DFT results

r2SCAN run on Co5Si in Cmmm, ferromagnetic configuration finished: density of electronic states g(E) within roughly 0.4 eV on either side of the Fermi level = 0.866 states/eV per atom, spin polarization P close to the Fermi level = -62.99 %, largest atomic spin magnetic moment = 1.724 Bohr magnetons
SCAN+rVV10 run on USbBi in P4/nmm finished: density of electronic states g(E) within roughly 0.4 eV on either side of the Fermi level = 2.195 states/eV per atom, largest atomic spin magnetic moment = 2.361 Bohr magnetons